PET-OMAD-S (machine-learned potential) run on Ag2HgGeS3Te (Cm) finished: lowest optical phonon at the zone centre (negative if imaginary) = 28.27 cm⁻¹
EAM (force field) run on CoAl5 (P-3m1) finished: lowest optical phonon at the zone centre (negative if imaginary) = 64.73 cm⁻¹
SevenNet-0+D3(BJ) (machine-learned potential) run on Hf2Zr3S7Se3 (Cm) finished: lowest optical phonon at the zone centre (negative if imaginary) = 51.26 cm⁻¹
PET-MAD-S 1.6 (machine-learned potential) run on NaMg2InSe4 (I-42m) finished: lowest optical phonon at the zone centre (negative if imaginary) = 66.80 cm⁻¹
DFT-PBEsol run on TaRh5Ga4 (P4/mmm) finished: lowest optical phonon at the zone centre (negative if imaginary) = 54.99 cm⁻¹
DFT-PBEsol run on La2PtCuGe4 (Amm2) finished: lowest optical phonon at the zone centre (negative if imaginary) = 47.40 cm⁻¹
DFT-PBEsol run on K5AuCl4 (C2/m) finished: lowest optical phonon at the zone centre (negative if imaginary) = 39.51 cm⁻¹
DFT-PBEsol run on CaIr2Zn4 (I4/mmm) finished: lowest optical phonon at the zone centre (negative if imaginary) = 70.69 cm⁻¹
DFT-PBEsol run on V2MoAu (P4/nmm) finished: lowest optical phonon at the zone centre (negative if imaginary) = 61.38 cm⁻¹
DFT-PBEsol run on MgScPt (P-62m) finished: lowest optical phonon at the zone centre (negative if imaginary) = 61.38 cm⁻¹
DFT-r2SCAN run on Ti2Ni2AlBi (I-42d) finished: lowest optical phonon at the zone centre (negative if imaginary) = 88.67 cm⁻¹
DFT-PBEsol run on Na3GaI4 (I4/mmm) finished: lowest optical phonon at the zone centre (negative if imaginary) = 30.78 cm⁻¹
DFT-PBEsol run on Cu2ZrSSeTe (C2/m) finished: lowest optical phonon at the zone centre (negative if imaginary) = 45.00 cm⁻¹
MACE-MPA-0 (machine-learned potential) run on LaRuNiGa2 (P4/nmm) finished: lowest optical phonon at the zone centre (negative if imaginary) = 11.93 cm⁻¹
DFT (LDA) run on CaCu2Si (R-3m) finished: lowest optical phonon at the zone centre (negative if imaginary) = 110.2 cm⁻¹
DFT-PBEsol run on Pt4Pd5Ge4 (I4/m) finished: lowest optical phonon at the zone centre (negative if imaginary) = 58.98 cm⁻¹
DFT-PBEsol run on Mg2CdS2Se (Cmc2_1) finished: lowest optical phonon at the zone centre (negative if imaginary) = 49.53 cm⁻¹
PET-OMAD-S+D3(BJ) (machine-learned potential) run on LaHCl2 (R3m) finished: lowest optical phonon at the zone centre (negative if imaginary) = 120.4 cm⁻¹
PET-OMat-S (machine-learned potential) run on ScRuPtSn (I-4m2) finished: lowest optical phonon at the zone centre (negative if imaginary) = 111.9 cm⁻¹
DFT-r2SCAN run on CoNi5 (P-6m2) finished: lowest optical phonon at the zone centre (negative if imaginary) = 68.63 cm⁻¹
PET-OMAD-S (machine-learned potential) run on ScZrRuGa (P4mm) finished: lowest optical phonon at the zone centre (negative if imaginary) = 132.8 cm⁻¹
PET-MAD-S 1.6 (machine-learned potential) run on MgPb4S4Se (Imm2) finished: lowest optical phonon at the zone centre (negative if imaginary) = -110.5 cm⁻¹
PET-OMAD-S (machine-learned potential) run on Sr2LaRh (R3m) finished: lowest optical phonon at the zone centre (negative if imaginary) = 28.09 cm⁻¹
DFT-PBEsol run on Y2Cu2Ga (C2/c) finished: lowest optical phonon at the zone centre (negative if imaginary) = 83.85 cm⁻¹